r2SCAN+rVV10 gives Li2Sr3CuP3 [P-62m] a density of 3.69 g cm⁻³, a ΔE vs. competing phases of 79 meV per atom and a cohesive energy per atom of 3.67 eV/atom.
rev-vdW-DF2 predicts that Cu3Te [R-3m] has a density of 7.92 g cm⁻³ and a DOS(E_F) of 0.411 per eV per atom.
DFT-PBE gives LiCrTeS [I4_1md] a density of 4.75 g cm⁻³, a ΔE vs. competing phases of 61 meV per atom and a cohesive energy per atom of 3.51 eV/atom.
DFT-r2SCAN gives GdNi9Si4 [I4/mcm] a density of 7.85 g cm⁻³, a cohesive energy per atom of 5.19 eV/atom and a DOS(E_F) of 0.68 per eV per atom.
DFT-r2SCAN predicts that SrFe(CN)4 [C2/m] has a density of 2.32 g cm⁻³, a ΔE vs. competing phases of 348 meV per atom and a cohesive energy per atom of 5.68 eV/atom.
r2SCAN+rVV10 predicts that NaBiO2 [Fdd2] has a density of 7.30 g cm⁻³, a ΔE vs. competing phases of 40 meV per atom and a cohesive energy per atom of 3.83 eV/atom.
DFT-PBEsol predicts that MgTi2TaN5 [Cm] has a density of 6.29 g cm⁻³.
DFT-r2SCAN gives SrFeRhAs2 [I-4m2] a density of 6.63 g cm⁻³, a ΔE vs. competing phases of 37 meV per atom, a cohesive energy per atom of 4.26 eV/atom and a DOS(E_F) of 0.77 per eV per atom.